Simulation summary

CaAgI5Br (space group P1), on the lattice of SrAgI5Br
functional: MS-PBEl
computed band gap: 0.00 eV

ordered Hf0.25Zr0.25Ti0.5TaGe (space group Amm2), pressure: 8 GPa
functional: HSE06
computed band gap: 0.00 eV